r2SCAN+U predicts that RuFeRa2O6 (R3m, no. 160) has a largest atomic moment of 3.90 μB, a magnetisation of 0.00 T and a lead of parallel spins over the best other order of -61 meV per magnetic atom.
DFT-r2SCAN gives RuK2Br6 (I4/mmm, no. 139) a largest atomic moment of 1.40 μB, a magnetisation of 0.00 T and a lead of parallel spins over the best other order of -20 meV per magnetic atom.
DFT-r2SCAN gives Eu3HF5 (Imm2) a largest atomic moment of 6.75 μB, a magnetisation of 1.69 T and a lead of parallel spins over the best other order of 1 meV per magnetic atom.
DFT-r2SCAN gives ReHfSr2O6 (Pmc2_1, no. 26) a largest atomic moment of 1.21 μB, a magnetisation of 0.00 T and a lead of parallel spins over the best other order of -438 meV per magnetic atom.